Computed values

Q: What does DFT-r2SCAN give for monoclinic Ba$_{3}$LaO$_{4}$ (No. 12)?
A: The DOS within ~0.2 eV of E$_{F}$ is 0.228 states/eV per atom.

Task: estimate the optPBE-vdW result for the (100) surface of CeAgAs2 (P4/nmm) (6.1 Å film).
Answer: DOS within ~0.2 eV of E$_{F}$ 1.373 states/eV per atom, spin polarization near E$_{F}$ 55.35 % and maximum site-projected spin moment 0.689 μB

Q: What does DFT-r2SCAN give for tetragonal Hf$_{5}$RuRh$_{4}$ (No. 123)?
A: The DOS within ~0.2 eV of E$_{F}$ is 0.689 states/eV per atom.

Q: What does DFT-r2SCAN give for the tetragonal Zr$_{4}$Ag(110) surface (No. 87) (15.1 Å slab)?
A: The DOS within ~0.2 eV of E$_{F}$ is 1.153 states/eV per atom.

Task: estimate the DFT-PBEsol result for hexagonal Pt$_{2}$Si$_{3}$ (No. 194).
Answer: DOS within ~0.2 eV of E$_{F}$ 0.290 states/eV per atom

Task: estimate the DFT-PBEsol result for the (11-20) surface of Y2AuCuSi2 (P-6m2) (6.3 Å film).
Answer: DOS within ~0.2 eV of E$_{F}$ 0.776 states/eV per atom

Task: estimate the WC+SOC result for the tetragonal HfZr$_{2}$Cu(110) surface (No. 123) (11.1 Å slab).
Answer: DOS within ~0.2 eV of E$_{F}$ 1.310 states/eV per atom

Q: What does SCAN+rVV10 give for the orthorhombic Ba$_{2}$AuCu(010) surface (No. 38) (11.3 Å slab) (remark: doubtful)?
A: The DOS within ~0.2 eV of E$_{F}$ is 0.795 states/eV per atom.

Task: estimate the DFT-HSE06 result for a (100) film of TaGeSb (about 7 Å thick (on the ordered crystal's own axes), with Zr for the outermost Ta).
Answer: DOS within ~0.2 eV of E$_{F}$ 0.326 states/eV per atom

Task: estimate the DFT-PBEsol result for monoclinic PdAu$_{2}$Sn$_{6}$ (No. 12).
Answer: DOS within ~0.2 eV of E$_{F}$ 0.413 states/eV per atom

Task: estimate the HISS result for the cubic RhIn$_{2}$(111) surface (No. 225) (3.6 Å slab) (remark: doubtful).
Answer: DOS within ~0.2 eV of E$_{F}$ 0.504 states/eV per atom

Q: What does HISS give for the orthorhombic La$_{2}$NiS(001) surface (No. 63) (4.1 Å slab) (remark: doubtful)?
A: The DOS within ~0.2 eV of E$_{F}$ is 0.589 states/eV per atom.